First-principles data

Formula	Case	Method	Remark	Lower limit of log10 of the uptake-rate ratio Ru(0001)/SiO2 at 150 °C	Lower limit of log10 of the uptake-rate ratio Ru(0001)/SiO2 at 250 °C	Lower limit of log10 of the uptake-rate ratio Ru(0001)/SiO2 at 350 °C	Upper limit of log10(R_Ru(0001)/R_SiO2) for uptake at 150 °C	Upper limit of log10(R_Ru(0001)/R_SiO2) for uptake at 250 °C	Upper limit of log10(R_Ru(0001)/R_SiO2) for uptake at 350 °C
Ru(0001) (clean) vs. a-SiO2 (4.1 OH nm⁻²)	initial uptake of (1-ethyl-1,4-cyclohexadiene)(ethylbenzene)ruthenium after the inhibitor bis(dimethylamino)dimethylsilane (100 Pa; a layer with a one-molecule gap in each cell wherever it stays), precursor partial pressure 10 Pa	transition-state theory on optB88-vdW//r²SCAN+rVV10 (no better than guessing on published processes)	r2SCAN+rVV10 missed its lab check on sticking probabilities; first steps on ideal surfaces, not a film's selectivity; one patch of a glass that a learned potential made; the limits are for a further step that takes 1 s or no time; the reference surface relaxed to a lower form; the slab has a lower form; this approach missed its lab check on selectivity; uptake on Ru(0001) is rough; uptake on SiO2 is rough	0.0	8.4	5.1	16.3	17.1	17.5